formula & space group & case & theory & remark & result \\
\hline
reaction Al(dmap)(CH3)2* → Al(dmap)(CH3)* + CH3* on Al-terminated Ni2Al3(10-11) & - & dmap: 1-dimethylamino-2-propoxide & harmonic transition-state theory on RPBE//rev-vdW-DF2 & the saddle has no imaginary mode on a rigid slab & 200 °C forward rate constant, log10(k/s⁻¹) 6.7; 300 °C forward rate constant, log10(k/s⁻¹) 7.6; 400 °C forward rate constant, log10(k/s⁻¹) 8.2; log10 of the backward rate constant in site⁻¹ s⁻¹ at 300 °C and unit coverages -0.1; base-10 logarithm of the reactive sticking coefficient at 300 °C -9.0 \\
surface reaction Si3H8(ads) → SiH3SiH2SiH2(ads) + H(ads) on Co/Si-terminated CoSi(100) initially covered with CH2CHCH2 at 3.4 per nm² & - & supercell area of 1.17 nm² & RPBE//rev-vdW-DF2 & the layer rearranges into a higher form than its reference, and a lower one may exist; it may split as it lands; the reactant is unbound in this method, so this means little; the top lies below the separated reactants or products & activation energy from the adsorbed reactant 0.07 eV \\
Ga on As's site near the interface of Al2O3 on As-terminated GaAs(001) & - & 1.5 Å into the GaAs from interface 2, the lower As-terminated (001) face of GaAs against Al2O3, at a site bonded to 1 Al + 1 As + 2 Ga & r²SCAN & one site in one model; includes a wider rearrangement of the stack; the same calculation in HSE06 missed its lab check & (0/-1) charge transition level above the VBM of GaAs 0.36 eV \\
near-interface O vacancy in HfO2/Ge(001) & - & 3.5 Å into amorphous HfO2 from interface 2, the lower (001) face of Ge against HfO2, site bonded to 3 Hf & r²SCAN & one site in one model; shallow levels aren't counted; a lower structure may be missing & charge state stable for all Fermi levels in the Ge band gap 2 e \\
an extra Ni atom in hydrogenated amorphous silicon carbonitride (SiCN:H) with 21% H & - & charge +1, mean over cells' lowest sites & r²SCAN & the glass is a bond-switching model; the guest binds to a flaw of the glass in some cells & Bader partial charge of nickel 0.41 e; total magnetization 1 μ_B \\
α-quartz SiO2 & P3221 & C on O's site next to interstitial Li, in its lowest form at each charge & HSE06 & the supercell may bias an open shell's anisotropy; not checked against measurements & lowest principal value of the force dipole tensor at defect charge q = 0 (positive when it dilates the crystal) -3.1 eV; P_2 (q = 0), elastic dipole tensor eigenvalue with P_1 ≤ P_2 ≤ P_3 (positive for expansion) 3.6 eV; P_1 in the 0 charge state (elastic dipole principal values ordered P_1 ≥ P_2 ≥ P_3, positive for dilatation of the crystal) 5.6 eV \\
gaseous LaBr3 & - & name: lanthanum tribromide & binary-encounter-Bethe (BEB) theory on G0W0 levels//ωB97X-D3(BJ) & not checked against measurements & total electron-impact ionization cross section at 12 eV 1.34 Å²; total electron-impact ionization cross section at 15 eV 5.11 Å²; total electron-impact ionization cross section at 20 eV 9.82 Å²; total electron-impact ionization cross section at 30 eV 15.1 Å²; total electron-impact ionization cross section at 50 eV 18.5 Å²; total electron-impact ionization cross section at 70 eV 18.5 Å² \\
the reaction cyclo[CCHCH2CH2CHCHCH2CH]* → cyclo[CCH2CH2CHCCHCH2CH]* + H* on Pt(111) & - & - & optB88-vdW//rev-vdW-DF2 & not checked against measurements & reaction energy relative to isolated adsorbed species, without coadsorbate interactions -0.15 eV \\
NiF2 (110) & - & reaction NiI* + F* → Ni vacancy + NiFI(g) at a top Ni atom (originally bonded to 5 F), 1.20 nm² supercell & r2SCAN+rVV10 & not checked against measurements & desorption energy (E_des) of the etch product 5.27 eV \\
indium gallium oxide (amorphous, 1 In per 2 Ga) & - & O atom (neighbours Ga at 1.89 Å (which has 5 O), In at 2.11 Å (5 O), In at 2.14 Å (5 O), In at 2.36 Å (6 O)), defect-free, melt-quenched sample 4 & LAK ΔSCF on r2SCAN geometries & not checked against measurements; a learned potential made the glass & O 1s XPS binding energy shift vs. the mean over O atoms in the defect-free film -0.14 eV \\
InGaZnO4 (amorphous, surface OH: 6.9 nm⁻²) & - & band of the O-H stretch of OH bonded to Ga and In (2 modes per cell) at the reacting site before the step O-H* + AlMe3 → O-AlMe2* + CH4, 1.2 nm² surface cell & r2SCAN+rVV10 & such values missed their lab check in r2SCAN+rVV10; one small patch, and a learned potential made the glass & ν̃_harm of the band's lowest-wavenumber component 3772 1/cm; position of the band's highest-lying mode in the harmonic approximation 3804 1/cm; harmonic frequency ω seen with the IR field perpendicular to the surface plane 3794 1/cm; harmonic vibrational frequency (E ∥ surface) 3782 1/cm \\
chlorine substituting for oxygen in amorphous indium gallium oxide with In:Ga = 1:1 & - & at an O site with original bond lengths of 1.84 and 1.86 Å (Ga–O) and 2.08 Å (In–O) & HSE06 (relaxed in HSE06) & a learned potential made the glass; not checked against measurements; one site in one model; a lower form exists; includes a lasting rearrangement of the glass & Fermi level, counted upwards from the conduction band minimum, at which the ion takes two electrons and parts into a neutral O vacancy and a distant ion (charge +1) 0.44 eV \\
beta-Ga2O3 & C2/m & Sn on Ga's site next to Zn on Ga's site, charge +1, spin 1/2, on the Ga site with 4 O at a mean 1.84 Å and the Ga site with 6 O at a mean 2.00 Å, about Cs symmetry, nucleus: Zn with 4 O at 1.87 to 2.02 Å, part of the defect, 2.02 Å from the atom with the most spin & PBEsol on HSE06 geometries & the isotropic part lacks core polarization & ⁶⁷Zn Fermi contact parameter a -19.4 MHz; axial component (A∥ − A_iso)/2 of the ⁶⁷Zn hyperfine tensor 4.74 MHz \\
In-Ga-Zn oxide (amorphous, 3:2:1 metal atomic ratio) & - & O atom (bonded to 3 In and 1 Ga; 2.82 Å from the defect) at an O vacancy (charge +2; the missing O was bonded to 4 In; nearest metals In at 2.3 Å, In at 2.4 Å, In at 2.6 Å, In at 2.7 Å and Ga at 3.3 Å) & r²SCAN & not checked against measurements; a learned potential made the glass; the structure isn't a minimum in HSE06; without the cell's charged background, about 0.2 eV higher per unit of positive charge; with the core hole its sign may differ & O 1s binding energy shift in the initial-state approximation, relative to the O mean in the pristine film 0.53 eV; initial-state O 1s core-level binding energy shift relative to the same atom in the defect-free structure 0.25 eV \\
decomposition of adsorbed SiI2N(C(CH3)(NCH3))(CH3) to adsorbed N,N'-dimethylacetamidinate and adsorbed SiI2 over the Co/Si-terminated (110) surface of CoSi2 & - & Me-amd: N,N'-dimethylacetamidinate & rev-vdW-DF2 & - & N-Si bond length in the transition state (breaking bond) 2.43 Å; absolute value of the transition-state imaginary frequency, frozen slab 136 1/cm; net Bader charge of the adsorbate at the transition state -0.44 e; ZPE difference between transition state and initial state -0.01 eV \\
cleavage of hydrogen from surface-bound AlH2(CH2CHCH2), with AlH(CH2CHCH2) and H both staying adsorbed, on NiAl(100) terminated by aluminum & - & - & rev-vdW-DF2 & - & Al-H bond length in the transition state (breaking bond) 3.30 Å; absolute value of the transition-state imaginary frequency, frozen slab 370 1/cm; net Bader charge of the adsorbate at the transition state -2.59 e; ZPE difference between transition state and initial state -0.06 eV \\